RPBE ΔSCF on r2SCAN+rVV10 geometries predicts that a surface Ru atom (bonded to 9 Ru, and to N of the adsorbate; 0.2 Å above the adsorbate-free surface's top heavy atom; one of 3 alike) beside intact adsorbed HfCp(NMe2)3 on uncovered (0001) face of ruthenium (surface coverage 0.99 nm⁻²) (remark: its lab check passed, but had no case like this) has a core-level Ru 3d5/2 binding energy (from the Fermi level, calibrated to one measured line) of 279.81 eV and a core-level Ru 3d5/2 binding-energy shift (relative to the substrate's own line) of -0.19 eV.
r2SCAN ΔSCF on r2SCAN+rVV10 geometries predicts that a surface Ru atom (bonded to 6 Al and 4 Ru, and to 2 C and Co of the adsorbate; 0.1 Å above the adsorbate-free surface's top heavy atom) beside reacted dicobalt hexacarbonyl tert-butylacetylene (split into C10H9Co2O4 (on Al and Ru), 2 × CO (on Ru) and H (on Ru)) on bare, unpassivated (110) RuAl (surface coverage 1.00 nm⁻²) (remark: its lab check passed, but had no case like this; its calibration, in a metal, may not carry over; other products may be lower) has a core-level Ru 3d5/2 binding energy (from the Fermi level, calibrated to one measured line) of 279.37 eV.
PBEsol ΔSCF on r2SCAN+rVV10 geometries predicts that a Ru atom (bonded to H and 10 C) of intact adsorbed Ru(EtCp)2 on Ir(111), with a quarter layer of O in fcc hollows (2×2) (coverage 0.98 per nm²) (remark: its lab check passed, but had no case like this; partly dissociated, with a bond stretched by over 18%; its calibration, in a metal, may not carry over; less sure for a transition metal in a compound) has a core-level Ru 3d5/2 binding energy (from the Fermi level, calibrated to one measured line) of 280.56 eV.